Simulation summary

Q: What does rev-vdW-DF2 give for the reaction Ti(N(CH3)2)2Cl2* → Ti(CH3NCH2)(N(CH3)2)Cl2* + H* on Si-terminated C54-TiSi2(111) precovered with 8.8 Cl per nm² (1.36 nm² cell) (remark: this method missed its lab check on clean surfaces' barriers; the surface itself rearranges; the layer rearranges into a lower form than its reference; the barrier may be too high, as the path starts above the reactants' lowest state; counts from the reactant's rearranged layer; the top may be too high, as its layer is in a higher form than the reactant's; the search may have missed a lower arrangement of the layer; may include a further rebuilding of the surface)?
A: The transition-state energy relative to the adsorbed reactant is 1.46 eV.

Q: What does HSE06 on r²SCAN+rVV10 geometries give for a bilayer of PtSSe (S-Pt-Se from the bottom) on GaS in AbbA CaB stacking (sites lettered from the bottom, anions in capitals, strained to a common lattice) (remark: not checked against measurements)?
A: The VBM relative to the vacuum level above (at 0.20 of the way from Γ to K) is -5.705 eV, the proportion of the valence-band-edge state localised in layer 1 from the bottom is 53 %, the proportion of the valence-band-edge state localised in layer 2 from the bottom is 47 %, the conduction band minimum at 0.75 of the way along Γ–K relative to the top vacuum level is -3.859 eV, the layer 1 contribution to the CBM (layers counted from the bottom) is 1 % and the layer 2 contribution to the CBM (layers counted from the bottom) is 99 %.

Q: What does HISS give for an aluminum atom occupying a titanium lattice site in rutile (TiO2) (net spin 2 μB at charge +1 and 1 μB at charge 0) (remark: depends on the cell's size; from an extrapolated curve; such barriers missed their lab check, and real ones can be far lower)?
A: The classical electron capture barrier at charge +1 from the configuration coordinate diagram is 0.56 eV and the ΔEb for e⁻ capture (Marcus), initial charge state +1 is 0.46 eV.

Task: estimate the r2SCAN meta-GGA result for an O atom (bonded to 1 In and 3 Zn; 3.27 Å from the defect) at an O vacancy (charge 0; the missing O was bonded to 3 In and 1 Zn; nearest metals In at 2.0 Å, In at 2.2 Å, In at 2.5 Å, Zn at 3.3 Å and In at 3.5 Å) in amorphous indium-zinc oxide (5:1 In:Zn) (remark: not checked against measurements; a learned potential made the glass; it may ionize in a larger cell; with the core hole its sign may differ).
Answer: O 1s binding energy shift without final-state effects, relative to the O average in the defect-free film 0.05 eV and defect-induced initial-state shift in the O 1s binding energy of the same atom -0.04 eV

Q: What does rev-vdW-DF2 on r²SCAN+rVV10 geometries give for the reaction Si-O + H2S → Si-SH + H-O of one molecule with one Si-O bond in Si2N2O in the amorphous state (at one 1.64 Å bond picked as typical, with the attacked Si bonded to 1 O and 3 N, and the leaving O to 2 Si at an angle of 133° to the bond) (remark: not checked against measurements; a learned potential made the glass; other bonds change too)?
A: The energy of the molecular precursor state relative to the gas-phase molecule plus the empty glass is 1.68 eV.

Task: estimate the r²SCAN+rVV10 result for an adsorbed Bi monomer at a type-B step (triangular microfacet) on Ag(111).
Answer: distance to the closest Ag atom at the foot of the step 2.90 Å, atoms-in-molecules (Bader) charge at the step foot 0.06 e and magnitude of the Hirshfeld spin moment at the step's foot 0.00 μ_B

Q: What does harmonic transition-state theory on RPBE//rev-vdW-DF2 give for the reaction Ir(EtCp)(cod)* → Ir(cyclo[CCH2CH2CHCHCH2CH2CH])(EtCp)* + H* on Ir(211) precovered with 7.7 NH per nm² (1.82 nm² cell, cod: 1,5-cyclooctadiene) (remark: any barrier to entering the layer is left out; may be too fast, as any rise to the separated fragments isn't counted)?
A: The decadic logarithm of the reactive sticking coefficient at 300 °C in the absence of blocking by the layer is -22.1.

Q: What does HSE06 on r²SCAN geometries give for ZnSe:Al (F-43m, N_Al = 6.9×10²⁰ cm⁻³, 3.12% of Zn sites) (periodic array of neutral dopants, at the undoped r2SCAN lattice, no spin-orbit coupling) (remark: this method missed its lab check)?
A: The band-filling shift of the absorption edge for as many electrons in the rigid bands of the dopant-free host is 1.325 eV, the optical effective mass for the same electron doping modeled by a rigid Fermi-level shift in the undoped host is 0.370 mₑ and the rigid-band unscreened plasma energy of the pristine host at equal electron density is 1.60 eV.